{"compound": "CCO(a) → CO(a) + C(a) on Mo(321) precovered with 18.9 × 10¹⁴ O atoms/cm²", "system": "simulation cell of 1.11 nm² in the surface plane", "method": "optB88-vdW//rev-vdW-DF2", "remark": "the same calculation in rev-vdW-DF2 missed its lab check on clean surfaces' barriers; the layer has a lower arrangement that the search missed; the surface itself rearranges; counts from the reactant's rearranged layer; may include a further rebuilding of the surface", "transition-state energy relative to that on the clean surface, both referenced to the gas phase [eV]": 4.07}
{"compound": "reaction Si2Cl6* → 2 SiCl3* on Si-terminated tetragonal MoSi2(112) precovered with 3.2 N(CH3)2 per nm²", "system": "simulation cell of 1.24 nm² in the surface plane", "method": "r2SCAN+rVV10//rev-vdW-DF2", "remark": "the same calculation in rev-vdW-DF2 missed its lab check on clean surfaces' barriers; the clean surface's value is doubtful; DFT didn't follow the whole path; further bonds break past the saddle", "transition-state energy relative to that on the clean surface, both referenced to the gas phase [eV]": 1.28}